{"formula": "MoWN4", "sg": "P-6m2, no. 187", "case": "periodic 1/1 multilayer", "xc": "DFT (PBEsol)", "V/N [Å³/atom]": 9.4}